formula; symmetry; case; theory; remark; result; experiment
GaIn4P2Sb3; Cm; -; r2SCAN; -; V/N 30.1 Å^3/atom; -
Ba2Au5As3; P-4m2; -; MS0; -; theoretical band gap 0.00 eV; -
cubic BaSnO3; Pm-3m; Ge substituting for Sn, 1 in 8; optPBE-vdW; -; "theoretical largest spacing between adjacent energy levels near the Fermi level 0.660 eV; theoretical ε(lowest unoccupied) − ε(highest occupied) 0.660 eV"; undoped BaSnO3 (perovskite, Pm-3m): band gap = 3.1 eV
Ti4VN4; I4/m; (001) surface, 4.2 Å film; HSE06; doubtful: it includes the strain energy of another functional's geometry; surface energy 1.71 J m-2; -
MgY2O4; Imma; neutral magnesium-site vacancy (V_Mg), 28-atom cell; LDA; -; "net spin magnetization integrated over the cell 2 μB; maximum spin magnetic moment on a single atom 0.462 μB"; -
CdCl2-type CoCl2; -; freestanding sheet, 3 layers; rev-vdW-DF2; -; net magnetic moment μ 1.00 Bohr magnetons per atom; -
gillardite (H6Cu3NiO6Cl2); -; neutral copper-site vacancy (V_Cu), 36-atom cell, from the pure elements; r2SCAN+rVV10; doubtful: it includes the strain energy of another functional's geometry; formation energy 2.92 eV; -
LaPdAuSn2; P-1; neutral Pd-on-Au antisite, 30-atom cell, from the pure elements; PBEsol; -; formation energy -0.38 eV; -
MoSi2-type Ti2Pd; I4/mmm; Re substituting for Pd, 1 in 9; HSE06; -; substitution energy 0.56 eV; -
InGa3Se3S; -; freestanding sheet; r2SCAN; -; EA 3.95 eV; -
KRhSe2; R-3m; -; r2SCAN; -; "a-axis lattice constant 3.854 Å; unit-cell edge length c 21.35 Å"; -
TiNbRuAl5; P4/mmm; -; PBEsol+DMFT; -; "long-time d-shell moment in the paramagnet (maximum over sites) 0.185 μB; largest instantaneous d-shell magnetic moment 1.729 μB; QP mass enhancement 1.138"; -
InCr3VTe8; R3m; neutral tellurium-site vacancy (v_Te) (next to 3 Cr), 26-atom cell, from the pure elements; PBEsol; -; formation energy 2.10 eV; -
YB4; P4/mbm; Bi substituting for Y, 1 in 8; HSE06; -; average DOS within approximately ±0.4 eV of the Fermi level 0.089 states/eV per atom; -
Hf2CSb; P63/mmc; -; HSE06; -; theoretical band gap 0.00 eV; -
L21 GdPd2In; -; hafnium dopant on a gadolinium site (Hf_Gd), 1 in 8; BEEF-vdW; -; "average DOS within approximately ±0.4 eV of the Fermi level 0.649 states/eV per atom; spin polarisation in the vicinity of the Fermi level -11.45 %; net spin magnetization integrated over the cell 50.2 μB; maximum spin magnetic moment on a single atom 6.803 μB"; -
La2MnNiO6; P21/c; neutral O vacancy (site 1 of 3), 40-atom cell; r2SCAN; -; "net spin magnetization integrated over the cell 20 μB; maximum spin magnetic moment on a single atom 3.225 μB"; -
La2Pt4AuSn3; P-4m2; neutral platinum antisite on the lanthanum site (Pt_La), 30-atom cell; r2SCAN; -; average DOS within approximately ±0.4 eV of the Fermi level 0.528 states/eV per atom; -
ordered InSe0.5S0.5; -; neutral selenium-site vacancy (V_Se) in a sheet, 32-atom cell, from the pure elements; r2SCAN+D3(BJ)-ATM; -; formation energy 2.48 eV; -
Hf2SnSe5Te; Cm; sheet, 1 layer; rVV10; -; ΔEf -0.77 eV per atom; -
BiSbSeTe2; R-3m; freestanding sheet, 3 layers; rVV10; doubtful; ionisation energy 5.09 eV; -
CaNi2In2; C2/m; (010) surface, 11.9 Å film; LDA; -; average DOS within approximately ±0.2 eV of the Fermi level 0.723 states/eV per atom; -
Na2ScCrSe4; P2/m; cobalt dopant on a chromium site (Co_Cr), 1 in 4; HSE06; -; "net spin magnetization integrated over the cell 9 μB; maximum spin magnetic moment on a single atom 3.183 μB"; -
Ta2NbVN4; Pmm2; neutral niobium-site vacancy (v_Nb), 32-atom cell; HSE06; -; "average DOS within approximately ±0.4 eV of the Fermi level 0.144 states/eV per atom; spin polarisation in the vicinity of the Fermi level 17.19 %; net spin magnetization integrated over the cell 1.945 μB; maximum spin magnetic moment on a single atom 0.920 μB"; -